Computed values

1. orthorhombic Ba1 Cu3 O4 (No. 65): Boltzmann equation in r2SCAN+U (remark: without scattering by spins) ratio of the best direction's lattice thermal conductivity to the worst's at 300 K by the Boltzmann equation in r2SCAN+U 2.50, lattice thermal conductivity in its worst direction at 300 K by the Boltzmann equation in r2SCAN+U 2.83 W/(m K), mean lattice thermal conductivity at 300 K by the Boltzmann equation in r2SCAN+U 5.55 W/(m K)
2. delafossite CuGaO2 (R-3m): Boltzmann equation in r2SCAN+U ratio of the best direction's lattice thermal conductivity to the worst's at 300 K by the Boltzmann equation in r2SCAN+U 1.70, lattice thermal conductivity in its worst direction at 300 K by the Boltzmann equation in r2SCAN+U 23.45 W/(m K), mean width of the phonons, as a share of their frequency, in r2SCAN+U at 300 K 1.9 %, mean lattice thermal conductivity at 300 K by the Boltzmann equation in r2SCAN+U 28.96 W/(m K)
3. rhombohedral F6 Mn1 Zn1 (No. 148): Boltzmann equation in r2SCAN+U (remark: without scattering by spins) ratio of the best direction's lattice thermal conductivity to the worst's at 300 K by the Boltzmann equation in r2SCAN+U 1.37, lattice thermal conductivity in its worst direction at 300 K by the Boltzmann equation in r2SCAN+U 4.77 W/(m K), mean lattice thermal conductivity in r2SCAN+U at 300 K 5.35 W/(m K)
4. triclinic La1 Ni1 O4 (No. 2): Boltzmann equation in r2SCAN+U (remark: without scattering by spins) ratio of the best direction's lattice thermal conductivity to the worst's at 300 K by the Boltzmann equation in r2SCAN+U 2.00, lattice thermal conductivity in its worst direction at 300 K by the Boltzmann equation in r2SCAN+U 5.07 W/(m K), mean lattice thermal conductivity at 300 K by the Boltzmann equation in r2SCAN+U 7.17 W/(m K)
5. sarcopside-type nickel phosphate (No. 14): Boltzmann equation in r2SCAN+U (remark: without scattering by spins) ratio of the best direction's lattice thermal conductivity to the worst's at 300 K by the Boltzmann equation in r2SCAN+U 1.67, lattice thermal conductivity in its worst direction at 300 K by the Boltzmann equation in r2SCAN+U 6.15 W/(m K), mean lattice thermal conductivity in r2SCAN+U at 300 K 8.50 W/(m K)
6. monoclinic Mg3 O4 V1 (No. 13): Boltzmann equation in r2SCAN+U (remark: without scattering by spins) ratio of the best direction's lattice thermal conductivity to the worst's at 300 K by the Boltzmann equation in r2SCAN+U 1.34, lattice thermal conductivity in its worst direction at 300 K by the Boltzmann equation in r2SCAN+U 19.62 W/(m K), mean lattice thermal conductivity in r2SCAN+U at 300 K 23.2 W/(m K)
7. orthorhombic La1 Mo1 O3 (No. 62): Boltzmann equation in r2SCAN+U (remark: without scattering by spins) ratio of the best direction's lattice thermal conductivity to the worst's at 300 K by the Boltzmann equation in r2SCAN+U 1.08, lattice thermal conductivity in its worst direction at 300 K by the Boltzmann equation in r2SCAN+U 4.97 W/(m K), mean lattice thermal conductivity at 300 K by the Boltzmann equation in r2SCAN+U 5.22 W/(m K)
8. γ-Fe2WO6: Boltzmann equation in r2SCAN+U (remark: without scattering by spins) ratio of the best direction's lattice thermal conductivity to the worst's at 300 K by the Boltzmann equation in r2SCAN+U 1.77, lattice thermal conductivity in its worst direction at 300 K by the Boltzmann equation in r2SCAN+U 3.51 W/(m K), mean lattice thermal conductivity in r2SCAN+U at 300 K 4.86 W/(m K)
9. orthorhombic Li1 Mn1 O4 V1 (No. 63): Boltzmann equation in r2SCAN+U (remark: without scattering by spins) ratio of the best direction's lattice thermal conductivity to the worst's at 300 K by the Boltzmann equation in r2SCAN+U 1.24, lattice thermal conductivity in its worst direction at 300 K by the Boltzmann equation in r2SCAN+U 5.55 W/(m K), mean lattice thermal conductivity in r2SCAN+U at 300 K 6.20 W/(m K)
10. cubic Ba1 Ni1 O6 Sr1 W1 (No. 216): Boltzmann equation in r2SCAN+U (remark: without scattering by spins) ratio of the best direction's lattice thermal conductivity to the worst's at 300 K by the Boltzmann equation in r2SCAN+U 1.00, lattice thermal conductivity in its worst direction at 300 K by the Boltzmann equation in r2SCAN+U 2.22 W/(m K), mean lattice thermal conductivity in r2SCAN+U at 300 K 2.22 W/(m K)
11. hübnerite (manganese tungstate): Boltzmann equation in r2SCAN+U (remark: without scattering by spins) ratio of the best direction's lattice thermal conductivity to the worst's at 300 K by the Boltzmann equation in r2SCAN+U 2.13, lattice thermal conductivity in its worst direction at 300 K by the Boltzmann equation in r2SCAN+U 3.61 W/(m K), mean lattice thermal conductivity in r2SCAN+U at 300 K 5.44 W/(m K)
12. calcite-type vanadium borate: Boltzmann equation in r2SCAN+U (remark: without scattering by spins) ratio of the best direction's lattice thermal conductivity to the worst's at 300 K by the Boltzmann equation in r2SCAN+U 1.04, lattice thermal conductivity in its worst direction at 300 K by the Boltzmann equation in r2SCAN+U 31.22 W/(m K), mean lattice thermal conductivity at 300 K by the Boltzmann equation in r2SCAN+U 32.14 W/(m K), mean lattice thermal conductivity in r2SCAN+U at 300 K in grains of 50 nm 16.5 W/(m K)
13. 9R-BaMnO3 (R-3m): Boltzmann equation in r2SCAN+U (remark: without scattering by spins) ratio of the best direction's lattice thermal conductivity to the worst's at 300 K by the Boltzmann equation in r2SCAN+U 1.20, lattice thermal conductivity in its worst direction at 300 K by the Boltzmann equation in r2SCAN+U 5.94 W/(m K), mean lattice thermal conductivity at 300 K by the Boltzmann equation in r2SCAN+U 6.34 W/(m K), mean lattice thermal conductivity in r2SCAN+U at 300 K in grains of 20 nm 2.94 W/(m K)
14. monoclinic Ni4 O5 Zn1 (No. 12): Boltzmann equation in r2SCAN+U (remark: without scattering by spins) ratio of the best direction's lattice thermal conductivity to the worst's at 300 K by the Boltzmann equation in r2SCAN+U 1.50, lattice thermal conductivity in its worst direction at 300 K by the Boltzmann equation in r2SCAN+U 15.21 W/(m K), mean lattice thermal conductivity in r2SCAN+U at 300 K 19.3 W/(m K)
15. rhombohedral Cr1 F6 Mg1 (No. 148): Boltzmann equation in r2SCAN+U (remark: without scattering by spins) ratio of the best direction's lattice thermal conductivity to the worst's at 300 K by the Boltzmann equation in r2SCAN+U 1.36, lattice thermal conductivity in its worst direction at 300 K by the Boltzmann equation in r2SCAN+U 5.84 W/(m K), mean lattice thermal conductivity in r2SCAN+U at 300 K 6.53 W/(m K)
16. triclinic Ca1 Cr1 O7 P2 (No. 2): Boltzmann equation in r2SCAN+U (remark: without scattering by spins) ratio of the best direction's lattice thermal conductivity to the worst's at 300 K by the Boltzmann equation in r2SCAN+U 1.95, lattice thermal conductivity in its worst direction at 300 K by the Boltzmann equation in r2SCAN+U 1.66 W/(m K), mean lattice thermal conductivity in r2SCAN+U at 300 K 2.40 W/(m K)